An O atom (neighbours Zn at 2.01 Å (which has 5 O), In at 2.08 Å (5 O), In at 2.16 Å (5 O), Ga at 2.16 Å (4 O); 2.57 Å from the defect) at an O vacancy holding one H (charge +1; as H on metal; the missing O was bonded to 1 In, 2 Ga and 1 Zn; nearest metals Ga at 1.9 Å, Zn at 2.1 Å, In at 2.3 Å, Ga at 2.5 Å and Ga at 2.9 Å) in amorphous InGaZnO4 (a-InGaZnO4) was studied in r2SCAN ΔSCF (remark: not checked against measurements; a learned potential made the glass; without the cell's charged background, about 0.2 eV higher per unit of positive charge), where its O 1s core-level shift (CLS) from the mean O binding energy in the pristine film equals -0.13 eV.